Simulation summary

Task: estimate the hybrid DFT (HSE06) result for vanadium-site Co (12-fold site) in LaVOSe$_{2}$ (C2/m) (substitution level 1/6).
Answer: substitution energy 2.42 eV

Q: What does hybrid DFT (HSE06) give for Ga-site Sn (next to 4 As) in In$_{2}$GaAs$_{2}$Sb (Pmm2) (substitution level 1/4)?
A: The substitution energy is 1.03 eV.

Task: estimate the DFT (PBEsol) result for Ni substituting for Pt in Ir2Pt (I4/mmm) (1 in 9).
Answer: substitution energy -0.02 eV

Q: What does PET-OMAD-S (machine-learned potential) give for W-site Mo in tungstia (P2$_{1}$2$_{1}$2$_{1}$) (substitution level 1/8)?
A: The substitution energy is 0.87 eV.